Compound	Space group	System	Method	Remark	Result	experimental value
FeV	Pm-3m, #221	-1% (001) biaxial strain	PBEsol	without LO-TO splitting	top zone-centre optical mode 216 cm⁻¹	-
rock salt zirconium(III) nitride	Fm-3m, #225	[001]–[110] shear strain: +6.75%	rVV10	-	D(E) averaged from about 0.2 eV below to about 0.2 eV above EF 0.335 states/eV per atom; average Fermi velocity 9.688 10⁵ m/s; shear stress τ 7.516 GPa	-
alpha-bismuth sesquioxide	P21/c, #14	pressure: 5 GPa	PBEsol	-	lowest Γ-point phonon frequency excluding acoustic modes (imaginary reported as negative) 43.55 cm⁻¹; mean clamped-ion dielectric constant 7.233; static refractive index n(0) averaged over directions 2.689	Bi2O3 (P21/c) at ambient pressure: refractive index = 2.45 (at 589 nm)
LuS2	C2/m, #12	-	PBEsol	-	calculated lowest direct bandgap 1.968 eV	-
Hf2RuPd	Fm-3m, #225	-	HSE06	-	E_form -0.79 eV per atom	-
Cd3Pd	I4/mmm, #139	-	BEEF-vdW	-	mean atomic volume 20.0 Å³ per atom	-
SrSnF6	P312, #149	-	r2SCAN+D3(BJ)-ATM	without LO-TO splitting	top zone-centre optical mode 592 cm⁻¹	-
LaPt3	Pm-3m, #221	same cell size and shape as LaSn3	HISS	-	calculated energy gap 0.00 eV	-